Simulation summary

At the optB88-vdW//rev-vdW-DF2 level, BH3(a) → BH2(a) + H(a) on the Rh(111) surface with a preadsorbed chlorine density of 4.0 atoms/nm² (1.01 nm² cell) (remark: not checked against measurements) shows an energy of reaction with all species adsorbed separately of 0.01 eV.
At the r²SCAN with spin–orbit coupling + Boltzmann transport with a constant mean free path level, LaRhSn (P-62m) (r2SCAN structure) (remark: the same calculation in r2SCAN missed its lab check) shows an effective carrier density derived from the magnitude of the averaged Hall coefficient at 295 K of 4.19 ×10²² cm⁻³ and a Hall mobility per nm of mean free path at 295 K of 0.704 cm²/(V s).
At the LAK ΔSCF on r²SCAN geometries level, an O atom (neighbours In at 2.03 Å (which has 6 O), In at 2.04 Å (6 O), In at 2.05 Å (6 O); 3.25 Å from the defect) at interstitial H (charge -1; as H on metal; nearest metals In at 1.8 Å, In at 2.1 Å, Ga at 2.9 Å, In at 3.6 Å and In at 3.7 Å) in amorphous In-Ga-Zn oxide (In:Ga:Zn = 10:1:1) (remark: not checked against measurements; a learned potential made the glass; usually not the lowest form at this charge; without the cell's charged background, about 0.2 eV higher per unit of positive charge) shows an O 1s core-level binding energy shift relative to the O average in the defect-free film of -0.87 eV.
According to HSE06 ΔSCF on r²SCAN+rVV10 geometries, a C atom (bonded to H and 2 C; one of 3 alike) of intact adsorbed RuCp2 on clean (10-10) surface of AlN (coverage 1.08 per nm²) (remark: its lab check passed, but had no case like this; partly dissociated, with a bond stretched by over 18%) has a BE(C 1s) relative to E_vac of the surface prior to adsorption (single-line experimental calibration) of 289.69 eV.
At the HSE06 on r²SCAN+rVV10 geometries level, Sr-doped monoclinic Hf0.5Zr0.5O2 (P21/c) with Sr on 3.12% of cation sites and charge-compensating vacancies on 1.56% of O sites (stress-free, one quasi-random Zr16Hf15SrO63 cell) (remark: not checked against measurements) shows a calculated bandgap (counting any defect levels) of 5.3 eV.
According to r²SCAN on r²SCAN+rVV10 geometries, the adsorbed product of the step O-H* + MoCl5 → O-MoCl4* + HCl on hydroxylated monoclinic HfO2(-111), with 2.3 terminal OH and 2.3 bridging OH per nm² (coverage 0.76 per nm²) (remark: the product may have lower forms) has an adsorption-induced vacuum level shift ΔE_vac (relative to the surface without adsorbate) of 0.84 eV.
At the r²SCAN-D4//ωB97X-D3(BJ) level, the gas-phase dissociative ionization e⁻ + AuMe2(PMe3) → AuMe(PMe3)⁺ + CH3 + 2 e⁻ (remark: not checked against measurements) shows a thermodynamic threshold energy at 0 K of 7.82 eV.
At the HSE06 level, a Zr substitutional on Y (Zr_Y) in YAl3N4 (Cm, no. 8) (an ordered alloy, with the pure elements as reservoirs) (remark: a lower state may be missing; a hybrid suits this metal reservoir poorly; not checked against measurements) shows a ΔHf (EF = E_VBM + Eg/2) of -1.30 eV, a most stable charge state with the Fermi level at midgap of 1 e and a formation energy E_f of the defect with charge +1 for a Fermi level at the top of the valence band of -3.17 eV.
According to harmonic transition-state theory on optB88-vdW//rev-vdW-DF2, the reaction Al(CH3CH(CH2)CH3)2(acac)* → Al(CH3CH(CH2)CH3)(acac)* + CH3CH(CH2)CH3* on Al/Ir-terminated IrAl(110) (acac: acetylacetonate) (remark: the same calculation in rev-vdW-DF2 missed its lab check on barriers; DFT didn't follow the whole path) has a base-10 logarithm of the forward reaction rate constant in s⁻¹ at 200 °C of 6.4, a base-10 logarithm of the forward reaction rate constant in s⁻¹ at 300 °C of 7.3, a base-10 logarithm of the forward reaction rate constant in s⁻¹ at 400 °C of 8.0, a 300 °C reverse rate constant per site at unit coverages, log10(k/s⁻¹) of -0.9 and a log10 of the reactive sticking probability at 300 °C of 0.0.
According to r²SCAN+rVV10, the reaction Hf(NMe2)4 → Hf(NMe2)3* + NMe2* (dissociative adsorption) on uncovered Ge(100)-p(2×2) with buckled surface dimers (1.28 nm² cell) (remark: this method missed its lab check on barriers) has an Ea from the adsorbed state of 0.45 eV, an apparent activation energy (TS relative to the separated reactants) of -2.50 eV and a reverse activation barrier Ea(rev) of 0.14 eV.
At the B2GP-PLYP-D3(BJ)//ωB97X-D3(BJ) level, the gas-phase dissociation CHF2CHF → CHF=CHF + F (parent molecule: 1,2,2-trifluoroethyl radical) (remark: not checked against measurements) shows a dissociation energy at 0 K of 2.38 eV.
According to r²SCAN ΔSCF on r²SCAN+rVV10 geometries, a C atom (in C6H10; bonded to 3 H and C; one of 2 alike) of reacted 3-hexyne (inserted into a surface Si-Si bond) on H/Si(100)-(2×1) (1 ML, one H per dimer atom) (coverage 0.85 per nm²) (remark: other products may be lower) has a BE(C 1s) relative to E_vac of the surface prior to adsorption (single-line experimental calibration) of 289.54 eV.
At the harmonic transition-state theory on RPBE//rev-vdW-DF2 level, the fragmentation of surface-bound Mo((CH3)3CN)2 into the adsorbates Mo((CH3)3CN) and (CH3)3CN on the molybdenum (321) face shows a base-10 logarithm of the forward reaction rate constant in s⁻¹ at 200 °C of 7.4, a base-10 logarithm of the forward reaction rate constant in s⁻¹ at 300 °C of 8.4, a base-10 logarithm of the forward reaction rate constant in s⁻¹ at 400 °C of 9.1 and a 300 °C reverse rate constant per site at unit coverages, log10(k/s⁻¹) of 3.7.
At the PBEsol on rescaled r²SCAN geometries level, a free-standing 0.64 nm thick (001) film of Al3Ti (I4/mmm) (D022 structure, 3 atomic layers, both faces Al-terminated, 300 K, current along [010]) (remark: not checked against measurements) shows a width-normalised Sharvin conductance GSh/W of 5.00 G₀/nm, a G_ballistic/A of 0.604 ×10¹⁵ S/m², an area-normalized ballistic conductance relative to bulk of 1.10 and a ratio of electrical conductivity to that of the bulk for a common constant relaxation time of 1.02.
According to ωB97M-V//ωB97X-D3(BJ), the gas-phase ion-pair dissociation e⁻ + SiH2(PH3) → SiH(PH3)⁺ + H⁻ + e⁻ (remark: not checked against measurements) has a thermodynamic threshold energy at 0 K of 9.23 eV.
At the transition-state theory with Eckart tunneling on r²SCAN-D4//ωB97X-D3(BJ) level, the gas-phase metathesis of SiCl(CH3)3 with SiH3N(CH3)2 yielding Si(CH3)3(N(CH3)2) and SiH3Cl (remark: not checked against measurements) shows a log10(k∞/cm³ molecule⁻¹ s⁻¹) at 100 °C of -33.4, a log10(k∞/cm³ molecule⁻¹ s⁻¹) at 200 °C of -29.9, a log10(k∞/cm³ molecule⁻¹ s⁻¹) at 300 °C of -27.5 and a log10(k∞/cm³ molecule⁻¹ s⁻¹) at 400 °C of -25.8.
According to r²SCAN, H in an interstitial position (H_i) in alpha-aluminum oxide (charge +1, C1 symmetry, local vibrational mode: the highest of 3, mainly a stretch of O-H) (remark: rough, as the stretch pulls hard on its neighbours) has a deuterium isotopic shift Δν in the harmonic approximation (D substituted for the defect H) of -850.2 1/cm, a H/D wavenumber ratio in the harmonic approximation on deuteration of the defect of 1.373 and a ¹⁶O → ¹⁸O isotope shift of the harmonic frequency for an O atom 1.00 Å from the defect H atom of -10.1 1/cm.
According to rev-vdW-DF2, the zirconium disilicide (021) surface (Cmcm, no. 63) (outer planes as cut: Si/Zr/Zr/Si at depths of 0.0/0.7/0.9/1.6 Å, axes: 3.7 × 14.8 × 3.7 Å) (remark: not checked against measurements) has a vacuum work function of 4.1 eV. When ZrSi2 (Cmcm) is measured, the work function is 3.8 eV (298 K).
At the rev-vdW-DF2 level, the band of the rock of CH3 bonded to O (4 modes per cell) at the reacting site after the step O-H* + SiPh(OMe)3 → O-SiPh(OMe)2* + MeOH on a-SiO2 with 4.1 surface OH sites per nm² (1.5 nm² cell) (remark: such values missed their lab check in r2SCAN+rVV10; one small patch, and a learned potential made the glass; the product may have lower forms) shows an intensity-weighted centroid of the harmonic frequencies of 1165 1/cm.
At the PBEsol level, Li interstitial migration in zinc oxide (path: the lowest for long-range travel along one line, charge +1) (remark: not checked against measurements) shows a migration barrier of 0.60 eV.
According to HSE06, a P substitutional on N (P_N) in beta-silicon nitride (on the N site with 3 Si neighbours at a mean 1.73 Å, net spin 1 μB at charge +1 and 0 μB at charge 0, in a metastable form at charge 0) (remark: one charge is never the lowest (negative U); such values missed their lab check) has an emission linewidth at 0 K for electron capture by the +1 charge state of 0.61 eV and a PL FWHM (0 K, hole capture, initial charge 0) of 0.57 eV.
At the r²SCAN level, Fe on Si's site in 4H-SiC (P63mc) (in its lowest form at each charge) (remark: not checked against measurements) shows a (0/-1) thermodynamic transition level above the valence band edge of 0.90 eV, a pressure derivative of the (0/-1) level position above the valence-band maximum of 9 meV/GPa and a linear pressure coefficient of E_CBM − ε(0/-1) of -7 meV/GPa.
At the rev-vdW-DF2 level, solid Ti(C15H27NSi)(C4H6) (C15H27NSi has SMILES Cc1c(C)c(C)[c-]([Si](C)(C)[N-]C(C)(C)C)c1C, C4H6 has SMILES C=CC=C) (molecular crystal, space group P212121, 4 formula units per primitive cell, an ordered model of a disordered crystal) (remark: this method missed its lab check on differences between like compounds; this functional's sublimation energies depend on the pseudopotentials) shows a static sublimation energy without vibrational contributions of 126.3 kJ mol⁻¹, a subl. enthalpy (298 K, ΔE_static − 2RT approximation) of 121.3 kJ mol⁻¹, a static sublimation energy without molecular relaxation of 128.4 kJ mol⁻¹ and a single-molecule energy change on optimisation in vacuo from the solid-state geometry of -2.1 kJ mol⁻¹.
According to PBE0-D3(BJ)/SMD//B3LYP-D4 with no outer waters, the aqueous equilibrium [Sc(H2O)7]³⁺ + F⁻ ⇌ [ScF(H2O)5]²⁺ + 2 H2O (remark: the same calculation in ωB97M-V/SMD missed its lab check; the method's mean absolute error on like measurements is 8.8 log units) has a common logarithm of the equilibrium binding constant at 25 °C of 26.5.
According to PBEsol, gallium-doped wurtzite Al0.75Sc0.25N (50% of cation sites) (stress-free, one quasi-random Ga24Sc12Al12N48 cell) has a lattice parameter a of 3.251 angstrom and a unit-cell parameter c of 5.142 angstrom.
At the r²SCAN with a full core hole level, an O atom (of a hydroxyl; neighbours Ga at 1.95 Å (which has 4 O), Zn at 2.07 Å (5 O), Zn at 2.36 Å (5 O); H at 0.968 Å; 0.97 Å from the defect) at interstitial H (charge +1; as a hydroxyl; nearest metals Ga at 2.3 Å, Zn at 2.6 Å, Zn at 2.9 Å, Zn at 3.6 Å and Zn at 3.6 Å) in low-density amorphous InGaZnO4 (5.53 g/cm³) (1 eV broadening, energy scale calibrated to ZnO's measured peak) (remark: such values missed their lab check; a learned potential made the glass; includes a lasting rearrangement of the glass) shows an O K-edge absorption threshold (taken at a cross-section of 0.25 Mb) of 533.69 eV, an O K-edge XAS centroid (528–548 eV) of 539.22 eV, an energy of the 1st of 3 peaks in the oxygen K-edge X-ray absorption spectrum of 535.6 eV, an O K-edge NEXAFS peak energy (2nd peak out of 3) of 539.1 eV and a photon energy at the 3rd of 3 O K-edge absorption maxima of 545.0 eV.
At the r²SCAN-D4//PBE0-D3(BJ) level, the gas-phase reaction Al(CH3CH(CH3)O)I2 → Al(CH3CHO)I2 + CH3 (remark: not checked against measurements) shows a heat of reaction, ΔH, at 298 K of 326.6 kJ mol⁻¹.
According to PBEsol, Co segregated to the coincidence interface between Cu(111) and C-terminated 3C-SiC(-1-1-1) (one solute atom per 0.72 nm², matched at 13:9 surface cells, rotated by 13.9°, SiC strained by -1.4% and -1.4%) (remark: the same calculation in r2SCAN missed its lab check; an idealized interface, with no sites tried inside the SiC) has a free-surface minus interface segregation energy per solute atom (Rice-Wang, negative = embrittling), with the solute on the Cu fracture surface of 0.20 eV.
At the PBEsol level, polar orthorhombic (Pca21) HfO2 with Mg on 3.12% of the cation sites and compensating vacancies on 1.56% of the O sites ((111) film at +3% biaxial strain, one quasi-random Hf31MgO63 cell, uniform polarization reversal with the polar and spacer layers swapping roles) (remark: not checked against measurements; another path to the same state is lower) shows a switching barrier Eb of 45.7 meV per formula unit.
According to ωB97M-V//ωB97X-D3(BJ), the dissociative attachment process e + TiCl2I → Cl⁻ + TiClI in the gas phase (remark: not checked against measurements) has a thermodynamic threshold energy at 0 K of 0.71 eV.
According to DD-PBE0 on HSE06 geometries, a F substitutional on O next to an O vacancy (F_O–V_O) in m-zirconium dioxide (charge 0, spin 1/2, on the O site with 4 Zr at a mean 2.21 Å and the O site with 3 Zr at a mean 2.09 Å, about C1 symmetry, nucleus: Zr with 7 O at 2.04 to 2.29 Å, 5.81 Å from the atom with the most spin) (remark: hardly checked against measurements for such a metal; the orbital term is left out, and may be large; the isotropic part lacks core polarization) has an anisotropic component (A∥ − A_iso)/2 of the ⁹¹Zr hyperfine tensor of 0.48 MHz.
At the B3LYP-D4/C-PCM level, the first transition state (TS1) for aqueous Si-O scission in the SiO2 model cluster Si(OSiH3)3-OH by HF in the presence of H3O⁺ (3 further explicit waters, etchant at 1 mol/L, its parts already together, associative path; at this point: Si-F forms and 2 H transfers) shows an internuclear distance of the scissile Si–O bond to the leaving group of 1.660 angstrom, a modulus of the imaginary frequency ωi of 220 1/cm, a Si-F distance (forming bond) of 2.169 angstrom and an angle between the forming bond and the leaving-group bond of 81 degrees.